Calculated properties

crystal & case & theory & remark & binding energy Eb of the carbon 1s level with respect to the vacuum level of the surface without adsorbates (calibrated to one measured line) [eV] \\
\hline
amorphous SiO2 after drying, with 1.4 free OH/nm² and exposed, strained Si centers & C atom (bonded to 3 H and C; 0.4 Å below the adsorbate-free surface's top heavy atom; one of 2 alike) of intact adsorbed AlEt3, coverage 0.69 per nm² & r²SCAN ΔSCF on r²SCAN+rVV10 geometries & its lab check passed, but had no case like this; one small patch, and a learned potential made the glass; the surface is metastable, as it has a lower form; at best metastable, as a reacted form is lower & 289.57 \\